Q: What does HSE06 on r²SCAN geometries give for an O atom (neighbours Ga at 1.88 Å (which has 4 O), Zn at 2.04 Å (4 O), In at 2.11 Å (5 O), Zn at 2.37 Å (4 O); 2.05 Å from the defect) at an O vacancy (charge +2; the missing O was bonded to 2 In and 2 Zn; nearest metals Zn at 2.1 Å, In at 2.3 Å, In at 2.4 Å, Zn at 2.6 Å and Ga at 3.2 Å) in amorphous InGaZnO4 (remark: such values missed their lab check; a learned potential made the glass; the sign means little, as η is near 1)?
A: The C_Q(¹⁷O) is 3.62 MHz and the electric-field-gradient (EFG) asymmetry η is 0.78.